[DFT (PBEsol)] Mn at a Σ = 11 (332)[1-10] symmetric tilt GB in body-centred cubic Mo, area per solute atom of 0.93 nm² (remark: the same calculation in r2SCAN missed its lab check): segregation energy at the preferred site with respect to the substitutional position in bulk Mo (negative = exothermic) = -0.88 eV